With r2SCAN, we obtain for neutral antisite Co on the Ni sublattice (site 4 of 7) in orthorhombic Co1 Ni10 Pd1 (Imm2, orthorhombic) (36-atom cell, from the pure elements) an E_f of -0.17 eV.
With HSE06, we obtain for a (101)-oriented tetragonal Ba1 O2 Y2 surface (I4/mmm, tetragonal) (7.7 Å film) an electron work function of 2.42 eV.